First-principles data

Formula, System, Theory, Remark, Result
amorphous In-Ga-Zn-O (In:Ga:Zn = 1:3:6), "Zn atom (neighbours O at 1.91, 1.94 and 2.08 Å; nearest metal Zn at 3.00 Å; 1.86 Å from the defect) at an O vacancy (charge +1; the missing O was bonded to 1 In, 1 Ga and 2 Zn; nearest metals Zn at 1.8 Å, Zn at 1.9 Å, Ga at 2.3 Å, In at 2.5 Å and Zn at 2.8 Å)", HSE06 on r2SCAN geometries, not checked against measurements; a learned potential made the glass; the isotropic part lacks core polarization; this form is never the stable one in HSE06, ⁶⁷Zn isotropic hf coupling 245 MHz; smallest-magnitude principal value of the ⁶⁷Zn hyperfine tensor 235 MHz; ⁶⁷Zn hyperfine principal value (intermediate in magnitude) 237 MHz; ⁶⁷Zn hyperfine principal value (largest in magnitude) 263 MHz
clean (0001) facet of Ru, "reaction RuCp2 → C10H9Ru* + H* (by C-H scission; RuCp2 = bis(cyclopentadienyl)ruthenium), 1.01 nm² cell, gas at 10 Pa", transition-state theory on r2SCAN+rVV10, this method missed its lab check on sticking probabilities; a higher saddle may lie on the way; assumes that the H is carried off; crowded by its periodic images; the adsorbed molecule has a nearly broken bond, "log10 of the net rate per site in s⁻¹ at 150 °C, ignoring competing reactions 4.2; log10 of the net rate per site in s⁻¹ at 250 °C, ignoring competing reactions 4.2; log10 of the net rate per site in s⁻¹ at 350 °C, ignoring competing reactions 4.1; log10 of the net rate per site in s⁻¹ at 450 °C, ignoring competing reactions 4.1"
single In_Al defect 1.1 Å beneath the Al-terminated Al3Ti(110) surface, -, BEEF-vdW on rescaled rev-vdW-DF2 geometries, the same calculation in rev-vdW-DF2 missed its lab check on pure metals; reference state: not fully relaxed, "E_seg (vs. equivalent site 4.0 Å deep, negative when this site is preferred) -0.45 eV"
gas-phase reaction CBr3 → CBr2 + Br, -, a collision-limit estimate on r2SCAN-D4//PBE0-D3(BJ), not checked against measurements; the program warned about an electronic state, "upper-bound log10 k(p→∞) at 200 °C, with k in s⁻¹ -10.0; upper-bound log10 k(p→∞) at 300 °C, with k in s⁻¹ -5.5; upper-bound log10 k(p→∞) at 400 °C, with k in s⁻¹ -2.3"
non-crystalline In-Zn oxide of metal composition In:Zn = 1:1, "O atom (bonded to 2 In and 2 Zn; 2.83 Å from the defect) at an O vacancy holding two H (charge 0; as two H on metals; the missing O was bonded to 2 In and 1 Zn; nearest metals Zn at 1.9 Å, In at 2.0 Å, In at 2.1 Å, In at 3.1 Å and In at 3.4 Å)", r2SCAN meta-GGA, such values missed their lab check; a learned potential made the glass; includes a lasting rearrangement of the glass, C_Q (e²qQ/h) of ¹⁷O 2.63 MHz; ηQ 0.53
the gas-phase dissociative electron attachment e⁻ + TeEtCl → TeEt + Cl⁻, -, PBE0-D3(BJ)//ωB97X-D3(BJ), not checked against measurements, thermodynamic threshold energy at 0 K -0.82 eV
shorted capacitor of wurtzite Al0.67Sc0.33N (0001) on Ti-ended TiN(111) and under Al(111), "8 cation planes thick, ordered alloy with zigzag chains of the rarer cation, rock-salt TiN and fcc Al strained to fit the film, abrupt single-domain model, at the bottom electrode", PBEsol on r2SCAN+rVV10 geometries, the same calculation in r2SCAN+rVV10 missed its lab check; the bottom electrode is strained by up to 5.6%; an electrode reconstructed; includes any change in the interface's bonding, ΔΦB for electrons (P away from electrode − P toward electrode) -1.07 eV
diffusion of the interstitial H along the Σ5 (310)[001] symmetric tilt grain boundary in CsCl-type RhAl, -, DFT (PBEsol), not checked against measurements, "migration energy along [001] 0.24 eV; migration energy along [1-30] 1.20 eV; minimum migration barrier over directions, relative to the bulk value -0.12 eV; migration barrier in the easiest direction minus the bulk's, plus the segregation energy -1.54 eV"